Q: What does RPBE//rev-vdW-DF2 give for N2H4* dissociation to NH2NH* + H* at the (111) surface of nickel (remark: not checked against measurements)?
A: The reaction energy E_rxn, non-interacting separate adsorbates is -0.36 eV.

Q: What does r2SCAN give for interstitial H (charge -1) in am-Ga2O3 (remark: not checked against measurements; a learned potential made the glass; without the cell's charged background, about 0.2 eV higher per unit of positive charge; with the core hole its sign may differ; some sites aren't minima in HSE06; some sites include a lasting rearrangement of the glass; most sites probably have a lower form)?
A: The initial-state O 1s core-electron binding energy shift (ΔCEBE) from the same atoms in the defect-free host, averaged over O within 4 Å of the defect, mean of 16 sites sampled is -0.14 eV, the initial-state O 1s ⟨E_B(with defect) − E_B(without defect)⟩ over the same O atoms within 4 Å of the defect (minimum of 16 sites) is -0.28 eV and the initial-state O 1s binding energy shift (averaged over O atoms within 4 Å of the defect, relative to the same atoms in the defect-free structure, maximum of 16 sites) is 0.13 eV.

Q: What does RPBE + transition-state theory with r²SCAN vibrations give for a silicon interstitial in TiSi2 (Cmcm) (remark: the same calculation in r2SCAN missed its lab check on diffusion in compounds)?
A: The lg D of the migrating defect in the [100] direction (a axis), D in cm² s⁻¹, 300 °C is -8.2.

Task: estimate the ωB97M-V//ωB97X-D3(BJ) result for dissociative electron attachment to gas-phase RuF3 yielding F⁻ and RuF2 (remark: not checked against measurements).
Answer: thermochemical threshold E_th(0 K) -0.14 eV

Q: What does r²SCAN-D4//PBE0-D3(BJ) give for the gas-phase reaction cyclo[CH2CH2CH2CHCH] → CpH + H2 (remark: the same calculation in ωB97M-V missed its lab check on main-group barriers)?
A: The ΔH‡_298 (single step) is 215.7 kJ mol⁻¹.

Task: estimate the r²SCAN+rVV10 result for the reaction WCl4* → WCl3* + Cl* (further dissociation; following WCl5 → WCl4* + Cl*; the grafted W is bonded to four Mo of the surface) on bare Mo(110) facet (A = 1.12 nm² per surface cell) (remark: other bonds change too).
Answer: zero-point vibrational contribution to the energy of reaction 0.00 eV

Task: estimate the RPBE ΔSCF on r²SCAN+rVV10 geometries result for an F atom (bonded to Al and Ru of the surface; one of 2 alike) of reacted NF3 (split into N (on Al and Ru) and 3 × F (on Al and Ru)) on clean RuAl(110) slab (surface coverage 1.00 nm⁻²) (remark: not checked against measurements; other products may be lower).
Answer: chemical shift of the fluorine 1s binding energy relative to fluorine bonded to nitrogen in NF3 vapour, corrected by adding the work function of the adsorbate-free surface -6.00 eV

Task: estimate the ωB97M-V//r²SCAN+rVV10 result for the reaction O-SiMe3* + BCl3 → O-BCl2* + SiMe3Cl (inhibitor's displacement; following O-H* + SiMe3(NMe2) → O-SiMe3* + HNMe2; the grafted Si is bonded to one O of the surface) on α-cristobalite SiO2(101) terminated by 4.9 non-geminal single silanol groups per nm² (A = 1.63 nm² per surface cell) (remark: not checked against measurements).
Answer: binding energy before reaction (negative if bound) -0.69 eV, net reaction energy including product desorption, from separated reactants to separated products -0.32 eV, pre-desorption reaction energy, from separated reactants to adsorbed products -0.90 eV and desorption energy of the gas-phase product 0.58 eV

Task: estimate the rev-vdW-DF2 result for Ge on In's site beside a vacancy of Se in free-standing monolayer InSe (remark: a lower bound, as the guest's own compounds aren't counted; not checked against measurements).
Answer: energy of formation when neutral, indium-rich, taking germanium from its diamond-structure crystal 1.94 eV and energy of formation when neutral, selenium-rich, taking germanium from its diamond-structure crystal 1.94 eV

Q: What does r2SCAN give for substitutional antimony on the nitrogen site in wurtzite GaN (P63mc) (total magnetic moment 2 μB for q = +2 and 1 μB for q = +1) (remark: the spin is unsure; such values missed their lab check)?
A: The FWHM at 0 K of the luminescence from electron capture by a centre of charge +2 is 0.35 eV.

Q: What does ωB97M-V/SMD//B3LYP-D4 give for the reaction of the OH⁻ anion with GeH(SiH3)(OH)–SiH3 (model compound for SiGe) that cleaves the Ge–Si linkage in water (3 extra explicit H2O, [etchant] = 1 M, associative pathway) (remark: this method missed its lab check; ωB97M-V's barriers for Ge and SiGe are far above those from measured etch rates)?
A: The overall free-energy barrier ΔG‡ (25 °C, largest climb from the reactants or any earlier minimum) is 84.8 kJ mol⁻¹, the base-10 logarithm of the per-bond Eyring rate in s⁻¹ at 25 °C and an etchant concentration of 1 mol L⁻¹ is -2.1 and the log10 of the bimolecular Eyring rate constant per bond (L mol⁻¹ s⁻¹, 25 °C, dilute limit) is -2.1.

Q: What does B2GP-PLYP-D3(BJ)//ωB97X-D3(BJ) give for gaseous AlMe(OMe)2 (name: dimethoxo(methyl)aluminium) (remark: not checked against measurements)?
A: The vertical ionization energy is 10.11 eV and the adiabatic ionization potential is 9.59 eV.

Task: estimate the r²SCAN ΔSCF on r²SCAN+rVV10 geometries result for a surface Co atom (bonded to 9 Co, and to Cl of the adsorbate; 0.1 Å above the adsorbate-free surface's top heavy atom) beside intact adsorbed SiMe3Cl on bare Co(0001) (coverage 1.19 per nm²) (remark: its lab check passed, but had no case like this; its calibration, in a metal, may not carry over; at best metastable, as a reacted form is lower; about the mean of a spin-split line).
Answer: Co 2p3/2 core-electron binding energy (CEBE) from E_F on a scale anchored to one measured line 778.24 eV

Q: What does HSE06-D3(BJ)//r²SCAN+rVV10 give for the reaction N-H* + TiBr4 → N-TiBr3* + HBr on amorphous Si3N4 with surface densities of 4.3 NH2 and 4.3 NH per nm² (A = 1.16 nm² per cell) (remark: not checked against measurements; its edge-sharing tetrahedra may be unusually reactive; one patch of a glass that a learned potential made; the slab has a lower form)?
A: The net reaction energy with reactants and products at infinite separation is -0.68 eV.

Task: estimate the scalar-relativistic r²SCAN result for the Mg + Ge system (two neutral atoms in free space) (lowest state identified, negative values mean the germanium end is negative).
Answer: dipole moment with the atoms 0.2 Å apart -0.07 D, dipole moment with the atoms 0.25 Å apart -5.27 D, dipole moment with the atoms 0.3 Å apart -4.10 D, dipole moment with the atoms 0.35 Å apart -1.67 D, dipole moment with the atoms 0.4 Å apart 0.40 D and dipole moment with the atoms 0.45 Å apart 1.20 D

Q: What does B3LYP-D4/C-PCM give for the first intermediate in the aqueous cleavage of the Si-N bond of Si(NH2)F2-N(SiH3)2 (a cluster model of silicon nitride) by water (3 further explicit waters, in pure water, associative path; at this point: adduct)?
A: The distance between the central Si and the leaving N is 1.741 angstrom, the new-bond length d(Si–O) is 1.915 angstrom and the angle θ between the newly formed bond and the bond to the leaving group (LG) is 89 °.

Q: What does LDA give for a rutile cell of 8 TiO2 formula units in which cerium replaces 1 of the titanium atoms (stress-free, space group P1, the ideal rutile cell's axes a ≤ b, single domain at 0 K and fixed strain) (remark: the same calculation in r2SCAN+rVV10 missed its lab check; a very soft mode makes the permittivity uncertain along one axis; functionals disagree on how polar it is; the cell is polar, so this may be a frozen ferroelectric's response; undoped rutile TiO2 comes out much too soft)?
A: The isotropic average of the static dielectric tensor is 219, the a-axis static dielectric constant is 246, the b-axis static k value is 201 and the static dielectric constant along c is 209.

Task: estimate the r²SCAN on HSE06 geometries result for substitutional iron on the silicon site in Si2N2O (Cmc21) (charge +1, spin 3/2, about C1 symmetry, nucleus: N with 2 Si at 1.74 to 1.76 Å and 1 Fe at 1.80 Å, 1.8 Å from the atom with the most spin) (remark: the ground state is unsure; the sign means little, as η is near 1).
Answer: C_Q(¹⁴N) 2.63 MHz

Task: estimate the LAK + Boltzmann transport result for fcc-Rh(110) + 1 N adatom/cell (cell cross-section parallel to the surface: 123 Å²) (remark: the same calculation in r2SCAN missed its lab check).
Answer: fraction of drift momentum lost in surface scattering, 1 - p (0 if specular) 0.608, surface-scattering contribution to the resistivity–thickness product per surface, thick-film limit, averaged over current directions 3.61 μΩ cm nm, (ρ_film − ρ_0)·t/2 for a thick film with two identical surfaces, j ∥ [1-10] 3.04 μΩ cm nm, (ρ_film − ρ_0)·t/2 for a thick film with two identical surfaces, j ∥ [001] 4.18 μΩ cm nm, diffuse scattering cross section per defect 10.4 Å² and Δ(ρt) relative to the clean surface, per defect per nm² 0.62 μΩ cm nm

Task: estimate the PBE0-D3(BJ)//ωB97X-D3(BJ) result for gaseous TaCl2⁻ (triplet, anion of: tantalum dichloride) (remark: the singlet is spin-contaminated, so the true gap is probably about twice this; a ground state's spin is unsure).
Answer: S–T gap E_singlet − E_triplet (without ZPVE) 0.20 eV

Q: What does LAK on r²SCAN geometries give for an In atom (neighbours O at 2.12, 2.16, 2.21 and 2.24 Å; nearest metal Zn at 3.02 Å; 1.76 Å from the defect) with the most spin in its sphere at an O vacancy (charge +1; the missing O was bonded to 2 In and 2 Zn; nearest metals In at 1.8 Å, Zn at 2.3 Å, In at 2.6 Å, Zn at 3.2 Å and Zn at 3.3 Å) in amorphous ternary oxide containing indium and zinc in a mole ratio of 1 to 3 (remark: not checked against measurements; a learned potential made the glass; it may ionize in a larger cell; the isotropic part lacks core polarization; this form is never the stable one in HSE06)?
A: The ¹¹⁵In isotropic hyperfine coupling constant is 4260 MHz, the ¹¹⁵In HFCC (smallest-magnitude principal component) is 4163 MHz, the A_mid(¹¹⁵In) (hyperfine principal value of intermediate magnitude) is 4170 MHz and the principal value of A(¹¹⁵In) with the largest magnitude is 4447 MHz.

Q: What does PBEsol (partly with r²SCAN force constants) + T-matrix and Boltzmann transport give for a substitutional lead impurity in Si-I (neutral charge state, defect density 1×10²⁰ cm⁻³) (remark: the same calculation in r2SCAN missed its lab check)?
A: The κ_lat at room temperature with the defects modeled as pure mass disorder is 49.4 W/m-K and the κ_L (300 K, defect IFC perturbation only) is 108 W/m-K.

Q: What does PBE0-D3(BJ)//ωB97X-D3(BJ) give for the gas-phase DEA channel Bi(OH)2 + e⁻ → Bi(OH)⁻ + OH (remark: not checked against measurements)?
A: The thermochemical threshold E_th(0 K) is 1.52 eV.

Task: estimate the LAK + Landauer transport result for the (20-25)[1-210] symmetric tilt grain boundary in hcp Zr (remark: the same calculation in r2SCAN missed its lab check; may depend on the cell's size).
Answer: resistance-area product 1.68 fΩ m², ⟨R⟩, average electron reflection probability 47.2 % and Landauer conductance per unit area 0.2808 ×10¹⁵ S/m²